Simulation summary

According to SevenNet-l3i5 (machine-learned potential), LiRuSe3 (R-3, No. 148) (remark: without LO-TO splitting) has a top optical phonon of 283 cm⁻¹.
At the DFT (r2SCAN) level, Ga4N3P (R3m, No. 160) (at 8 GPa) shows a lattice constant a of 3.282 Å, a lattice constant c of 32.79 Å, a density of 5.730 g/cm³, a mean distance to the nearest neighbour of 1.968 Å, a shortest distance from N to its first shell of neighbours of 1.921 Å and a longest distance from N to its first shell of neighbours of 1.984 Å.
According to DFT-PBEsol, RbBeSb (P6_3/mmc, No. 194) has a bulk modulus of 32 GPa.
According to DFT (r2SCAN), CuLuTe2 (R-3m, No. 166) has a hole mass (harmonic mean over directions) of 0.240 m_e.